DFT results

Formula & Symmetry & Case & Functional & Remark & Result \\
\hline
dissociation of adsorbed CH$_{3}$OH into adsorbed CH$_{3}$O and H on Br-precovered Mo(110) (6.2 Br atoms per nm²) & - & 1.12 nm² cell & RPBE//rev-vdW-DF2 & any barrier to entering the layer is left out & energy of the transition state relative to the gas-phase reactant 0.48 eV \\
gas-phase reaction [B(OH)3]2 → 2 B(OH)3 & - & - & a collision-limit estimate on ωB97M-V//PBE0-D3(BJ) & not checked against measurements; the dimer is a loose pair & log10 of an upper bound on the high-pressure rate constant in s⁻¹ (200 °C) 12.9 \\
Ta(CH$_{3}$)I$_{4}$(ads) → TaI$_{4}$(ads) + CH$_{3}$(ads) on Al$_{3}$Ta(110) with Al termination & - & - & harmonic transition-state theory on rev-vdW-DF2 & this method missed its lab check on barriers & log10 of the forward rate constant in s⁻¹ (200 °C) 9.7; log10 of the forward rate constant in s⁻¹ (300 °C) 10.3; log10 of the forward rate constant in s⁻¹ (400 °C) 10.6; log10 of the backward rate constant in s⁻¹ (300 °C, per site at unit coverages) -0.1 \\
HfF$_{4}$(100) surface & - & ligand transfer F* + SOCl2 → Cl* + SOFCl, which hands Cl to a top Hf atom (originally bonded to 6 F), 1.52 nm² cell & RPBE//r2SCAN+rVV10 & r2SCAN+rVV10 missed its lab check on barriers; a higher saddle may lie on the way; a lower path may exist & activation barrier (from the adsorbed state) 0.88 eV; transition-state energy (relative to the separated reactants) 1.12 eV; reverse barrier (from the adsorbed products) 0.16 eV; overall barrier (largest rise from any state to a later one, desorption included) 1.12 eV \\
gas-phase dissociative electron attachment e⁻ + BCl2(OEt) → BCl2⁻ + OEt & - & - & B2GP-PLYP-D3(BJ)//ωB97X-D3(BJ) & not checked against measurements; a structure keeps a stray imaginary mode & thermochemical threshold energy at 0 K 4.58 eV \\
polar orthorhombic (Pca21) ZrO$_{2}$ with Mg on 3.12% of the cation sites and compensating vacancies on 1.56% of the O sites & - & (111) film at +3% biaxial strain, one quasi-random Zr31MgO63 cell & r2SCAN+rVV10 & the polar phase is strongly distorted & effective coordination number of Mg 5.1; mean bond length of Mg 2.115 Å; effective coordination number of Zr 6.4; mean bond length of Zr 2.149 Å; effective coordination number of O 3.3; mean bond length of O 2.150 Å \\
amorphous SiO$_{2}$ with 4.1 OH groups/nm² & - & Cl atom (in Cl3Si; bonded to Si; one of 3 alike) of the adsorbed product of the step O-H* + Si(nPr)Cl3 → O-SiCl3* + C3H8, coverage 0.69 per nm² & r2SCAN on r2SCAN+rVV10 geometries & one small patch, and a learned potential made the glass; the surface is metastable, as it has a lower form; the product may have lower forms & Bader charge of Cl (ground state) -0.73 e; Bader charge of Cl (with the core hole, counting its charge) 0.06 e; adsorbate's gain of Bader electrons with the core hole (which overstates the charge transfer) 0.09; range of the initial-state Cl 2p3/2 shifts over the like atoms (highest less lowest) 0.25 eV \\
reactant complex of the gas-phase reaction Si(CH3)2(N(CH3)2)2 + HOSiH2OSiH2OH → Si(CH3)2(N(CH3)2)(OSiH2OSiH2OH) + HN(CH3)2 & - & singlet; second reactant: a molecular model of a pair of neighbouring silanols; surface modeled: silica & PW6B95-D3(BJ)//ωB97X-D3(BJ) & not checked against measurements & enthalpy at 298 K relative to the separated reactants -52.6 kJ/mol \\
unsupported 6-cation-layer HfO$_{2}$ (001) slab cleaved from the antipolar Pbca phase & - & indexed on a 10.0 × 5.2 × 5.0 Å cell, with 2 × (O replaced by 2 F) on each face per 52 Å² cell & LDA on r2SCAN+rVV10 geometries & not checked against measurements & surface energy (mean of both faces, relative to the crystal and free HF and H2O at 0 K) 0.43 J/m²; energy relative to the bulk monoclinic (P21/c) phase and free HF and H2O at 0 K 145.4 meV per cation; energy of the crystal that it was cut from relative to the bulk monoclinic (P21/c) phase 28.9 meV per cation; energy change from the bare film (per O replaced by 2 F, taking up HF and giving off H2O, negative if favorable) -2.571 eV; magnitude of the difference between its faces' vacuum levels 0.00 eV \\
amorphous Si$_{3}$N$_{4}$ with 4.3×10¹⁴ cm⁻² NH$_{2}$ and 4.3×10¹⁴ cm⁻² NH & - & MoCl5 adsorbed on a full inhibitor layer of trichloro(propyl)silane (bound by Si(nPr)Cl3 + H* → SiC3H7Cl2* + HCl; 2.6 per nm²), less one molecule per cell,, 1.16 nm² cell, gas at 10 Pa & transition-state theory on HSE06-D3(BJ)//r2SCAN+rVV10 & not checked against measurements; one patch of a glass that a learned potential made; the slab has a lower form; with estimated vibrations & log10 of the equilibrium fractional coverage by the intact molecule, ignoring reactions (400 °C) -7.9 \\
free-standing rutile (P42/mnm) TiO$_{2}$(001) slab with 10 cation layers & - & 2×2 cell, with 4 × (O replaced by NH) on each face per 84 Å² cell & r2SCAN+rVV10 & not checked against measurements & spacing between cation layers 1 and 2 (counted from the surface, mean of both faces) 1.152 Å; spacing between cation layers 2 and 3 (counted from the surface, mean of both faces) 1.643 Å; spacing between cation layers 3 and 4 (counted from the surface, mean of both faces) 1.378 Å; spacing between cation layers 4 and 5 (counted from the surface, mean of both faces) 1.579 Å; spacing between cation layers 5 and 6 (counted from the surface, mean of both faces) 1.400 Å \\
the gas-phase dissociative electron attachment e⁻ + HfI(NMe2)3 → HfI(NMe2)2⁻ + NMe2 & - & - & r2SCAN-D4//ωB97X-D3(BJ) & not checked against measurements & thermochemical threshold energy at 0 K 3.67 eV \\
reaction Al(C2H5)(EtCp)* → Al(C2H5)* + (EtCp)* on Al-terminated RuAl(100) & - & - & r2SCAN+rVV10//rev-vdW-DF2 & this method puts whole depositions too far uphill & reaction energy (each species adsorbed separately) 0.50 eV \\
non-crystalline In-Zn oxide of metal composition In:Zn = 1:5 & - & In atom (bonded to 5 O; 2.94 Å from the defect) at an O vacancy holding two H (charge +2; as one H on metal and a hydroxyl; the missing O was bonded to 1 In and 3 Zn; nearest metals Zn at 1.9 Å, Zn at 2.2 Å, In at 2.3 Å, Zn at 2.8 Å and Zn at 3.1 Å) & LAK on r2SCAN geometries & such values missed their lab check, which had only other elements; a learned potential made the glass & quadrupole coupling C_Q of ¹¹⁵In 129 MHz \\
RhSi & Pnma & interstitial O, most stable site, O next to 3 Si and 1 Rh, O taken from O2 gas & r²SCAN & not checked against measurements & solution energy (without zero-point energy) 0.25 eV; solution energy (with zero-point energy) 0.28 eV \\
amorphous In-Ga oxide (In:Ga = 3:1) & - & O atom (bonded to 2 In and 1 Ga; 3.82 Å from the defect) at interstitial H (charge -1; as a hydroxyl; nearest metals In at 2.5 Å, In at 2.7 Å, In at 2.7 Å, In at 2.7 Å and In at 2.8 Å) & r²SCAN & such values missed their lab check; a learned potential made the glass; it may ionize in a larger cell; metals trap two of the electrons, and in HSE06 such forms are almost never as stable as charge +1 & quadrupole coupling C_Q of ¹⁷O 5.40 MHz; field-gradient asymmetry η 0.32 \\